DFT results

Crystal & Space group & System & Method & Result \\
\hline
SnP3 (tin phosphide) & No. 166 & - & r²SCAN & vibrational free energy (50 K) 42 meV/atom; vibrational free energy (100 K) 39 meV/atom; vibrational free energy (200 K) 24 meV/atom; vibrational free energy (298 K) -1 meV/atom; vibrational free energy (600 K) -118 meV/atom; vibrational free energy (1000 K) -332 meV/atom \\
Ca2MgSe3 (calcium magnesium selenide) & No. 71 & - & r²SCAN & rms displacement at 298 K (Se, a) 0.092 Å; rms displacement at 298 K (Se, b) 0.100 Å; rms displacement at 298 K (Se, c) 0.090 Å \\
Sr2Ga2O5 & Pbca & at 300 K & r²SCAN & lattice thermal conductivity 2.5 W/(m K); isotopically pure lattice thermal conductivity 2.5 W/(m K); lattice thermal conductivity in 100 nm grains 1.7 W/(m K); lattice thermal diffusivity 1.1 mm²/s; isochoric heat capacity 2.31 MJ/(m³ K); heat capacity weighted anharmonic linewidth percent of frequency 3.1 \\
LiNa3P2O7 & No. 20 & - & r²SCAN & nearest neighbours (P–O) 1.52 Å; nearest neighbours (Li–O) 1.94 Å; nearest neighbours (Na–O) 2.34 Å \\